First-principles data

compound, system, functional, remark, result
"dehydrated amorphous SiO2 with strained, exposed Si sites and 1.4 free OH/nm²", "C atom (in C9H24N3Zr; bonded to 3 H and N; C-N 1.45 Å) of reacted Zr(NEtMe)4 (split into C9H24N3Zr (on O and Si) and C3H8N (on Si)), at a coverage of 0.69/nm²", PBEsol ΔSCF on r2SCAN+rVV10 geometries, "not checked against measurements; one small patch, and a learned potential made the glass; the surface is metastable, as it has a lower form; other products may be lower", "C 1s core-level binding-energy shift relative to C bonded to 3 H and N in gaseous Zr(NEtMe)4, averaged over 4 such atoms -0.67 eV"
amorphous HfO2 with 6.7 OH per nm², "C atom (bonded to 2 H, N and C) of intact adsorbed HNEtMe, coverage 0.84 per nm²", r2SCAN ΔSCF on r2SCAN+rVV10 geometries, "not checked against measurements; one small patch, and a learned potential made the glass", "core-level C 1s binding-energy shift (relative to C bonded to 2 H, N and C in gaseous HNEtMe) -0.65 eV; initial-state part of the C 1s shift (relative to C bonded to 2 H, N and C in gaseous HNEtMe) 0.55 eV; final-state (screening) part of the C 1s shift (relative to C bonded to 2 H, N and C in gaseous HNEtMe) -1.20 eV"
bare monoclinic ZrO2(-111), "C atom (in C4H9S; bonded to 3 H and C) of reacted BuSH (split into C4H9S (on Zr) and H (on O)), coverage 0.75 per nm²", r2SCAN ΔSCF on r2SCAN+rVV10 geometries, not checked against measurements; other products may be lower, core-level C 1s binding-energy shift (relative to C bonded to 3 H and C in gaseous BuSH) -0.76 eV; initial-state part of the C 1s shift (relative to C bonded to 3 H and C in gaseous BuSH) 0.32 eV; final-state (screening) part of the C 1s shift (relative to C bonded to 3 H and C in gaseous BuSH) -1.08 eV
bare zinc-blende ZnS(110), "C atom (bonded to 3 H and Si; one of 3 alike) of intact adsorbed SiMe3(NMe2), at a coverage of 0.82/nm²", PBEsol ΔSCF on r2SCAN+rVV10 geometries, not checked against measurements, C 1s CLS (reference: C bonded to 3 H and 1 Si in gaseous TMSDMA) 0.05 eV